Calculated properties

According to r2SCAN with HSE06 band edges, Li on Zn's site in Zn2SnSiAs4 (space group I-4) (site 2c at 0 0.5 0.25, in the growth that favours it most) has a formation energy with Fermi level in mid gap of 0.11 eV.
According to r2SCAN+rVV10 with HSE06 band edges, substitutional vanadium on the Li site in K$_{2}$LiInAs$_{2}$ (space group Cmce, No. 64) (growth conditions most conducive to defect formation) has a formation energy with Fermi level in mid gap of 0.97 eV.
According to r2SCAN+rVV10 with HSE06 band edges, the La$_\text{Ba}$ defect in Ba$_{3}$P$_{2}$Se$_{8}$ (space group P2$_{1}$/c, No. 14) (4e (0.25, 0.07, 0.47), under optimal growth conditions for forming this defect) (remark: further charges may be stable) has a formation energy with Fermi level in mid gap of 0.97 eV.
According to r2SCAN+rVV10 with HSE06 band edges, substitutional vanadium on the Cu site in chalcopyrite CuInTe$_{2}$ (growth conditions most conducive to defect formation) has a formation energy with Fermi level in mid gap of 1.35 eV.
At the r2SCAN with HSE06 band edges level, the Cl$_\text{S}$ defect in tetragonal In$_{2}$S$_{3}$ (Wyckoff site 16h, x = 0, y = 0.01, z = 0.08, growth conditions giving the lowest defect formation energy) (remark: further charges may be stable) shows a formation energy with Fermi level in mid gap of -0.70 eV.
At the r2SCAN with HSE06 band edges level, the V$_\text{O}$ defect in BaCl$_{2}$·H$_{2}$O (space group Pnma, No. 62) (growth conditions most conducive to defect formation) (remark: further charges may be stable) shows a formation energy with Fermi level in mid gap of 1.70 eV.
According to r2SCAN with HSE06 band edges, the P$_\text{Si}$ defect in Sr$_{3}$Ta$_{6}$Si$_{4}$O$_{26}$ (space group P$\bar{6}$2m, No. 189) (growth conditions most conducive to defect formation) has a formation energy with Fermi level in mid gap of -1.14 eV.
According to r2SCAN with HSE06 band edges, the Cu$_\text{i}$ defect in 3R-CuRhO$_{2}$ (growth conditions most conducive to defect formation) has a formation energy with Fermi level in mid gap of 2.24 eV.
At the r2SCAN with HSE06 band edges level, the F$_\text{O}$ defect in Mg$_{4}$Sb$_{2}$O$_{9}$ (space group P$\bar{3}$c1, No. 165) (Wyckoff position 12g (0.03, 0.35, 0.91), chemical potential limit giving the lowest defect formation energy) shows a formation energy with Fermi level in mid gap of 0.28 eV.
At the r2SCAN with HSE06 band edges level, the Er$_\text{Zn}$ defect in Mg$_{2}$ZnSe$_{2}$S (space group Cmc2$_{1}$, No. 36) (growth conditions most conducive to defect formation) (remark: further charges may be stable) shows a formation energy with Fermi level in mid gap of 0.68 eV.
At the r2SCAN with HSE06 band edges level, the V$_\text{Ga}$ defect in Sr$_{2}$GaNbO$_{6}$ (space group I4/m, No. 87) (growth conditions most conducive to defect formation) shows a formation energy with Fermi level in mid gap of 1.46 eV.
At the r2SCAN+rVV10 with HSE06 band edges level, F on Se's site in InAsSe3 (space group Cmc21) (site 4a at 0 0.42 0.32, in the growth that favours it most) (remark: further charges may be stable) shows a formation energy with Fermi level in mid gap of 0.57 eV.